Within HSE06 ΔSCF on r2SCAN+rVV10 geometries, a surface O atom (bonded to Si, and to Si of the adsorbate; 0.1 Å above the adsorbate-free surface's top heavy atom) beside the adsorbed product of the step O-SiH2(NEt2)* + NH3 → O-SiH2(NH2)* + HNEt2 (earlier: SiH2(NEt2)2 binds at O-H and loses NEt2 as HNEt2) on silanol-terminated SiO$_{2}$ (α-cristobalite, (101) face) with 4.9 single ≡Si–OH sites per nm² (adsorbed at an areal density of 0.61/nm²) (remark: its lab check passed, but had no case like this; the product may have lower forms) is found to have a core-level O 1s binding energy (from the vacuum level of the adsorbate-free surface, calibrated to one measured line) of 537.96 eV and a core-level O 1s binding-energy shift (relative to the substrate's own line) of 0.01 eV.